Simulation summary

Compound; Space group; Case; Theory; Remark; Result
Ti3ZrBi2P2; No. 187; external pressure of 10 GPa; DFT-HSE06; -; computed VBM–CBM gap 0.00 eV
Sc2NiAlO6; No. 146; -; DFT-r2SCAN; -; formation energy per atom -2.96 eV atom⁻¹
NbAg2; No. 71; -; vdW-DF2; doubtful; avg. Fermi velocity vF 3.057 10⁵ m/s
CuSiO3; R3c; -; mBEEF; -; highest spin magnetic moment among all atomic sites 0.649 μB
TaMoN2; No. 187; -; optB88-vdW; -; mean atomic volume 10.6 Å3/atom
Zr6PdGa; No. 200; -; MACE-MPA-0 (machine-learned potential); -; "arithmetic mean of the Voigt and Reuss shear moduli 41.39 GPa; Hill-averaged Young's modulus 109.5 GPa; C11 173.5 GPa; C12 68.24 GPa; C44 35.22 GPa; polycrystalline Poisson's ratio ν (Hill average) 0.323"
Sc9Al3SO2; No. 164; -; vdW-DF3-opt1; -; density of states N(E) averaged over approximately EF ± 0.4 eV 0.689 states/eV per atom
V5B6; No. 65; -; DFT-r2SCAN; -; density of states N(E) averaged over approximately EF ± 0.4 eV 0.354 states/eV per atom